{"formula": "tungsten hemicarbide", "sg": "P3̄1m", "case": "one Cl atom captured by the W monovacancy", "xc": "r2SCAN meta-GGA", "remark": "not checked against measurements", "log10 of the vacancies per host atom needed to trap half of the Cl (100 °C)": -52.0, "log10 of the vacancies per host atom needed to trap half of the Cl (400 °C)": -29.1, "log10 of the vacancies per host atom needed to trap half of the Cl (800 °C)": -18.5}
{"formula": "EtSH adsorbed on Ge(111), with one Cl on each top Ge atom", "case": "coverage 0.80 per nm², intact", "xc": "r2SCAN+rVV10", "remark": "not checked against measurements", "adsorption energy (negative if bound) [eV]": -0.26}